DFT results

Task: estimate the HSE06 on r²SCAN geometries result for an O atom (bonded to 2 In and 1 Ga; to 3 In and 1 Ga without the defect; 3.04 Å from the defect) at an O vacancy (charge 0; the missing O was bonded to 2 In, 1 Ga and 1 Zn; nearest metals Ga at 2.0 Å, Zn at 2.5 Å, In at 2.6 Å, In at 2.9 Å and Zn at 3.3 Å) in amorphous InGaZnO4 with a low mass density of 4.75 g cm⁻³ (remark: such values missed their lab check; a learned potential made the glass).
Answer: NQCC C_Q for ¹⁷O 5.69 MHz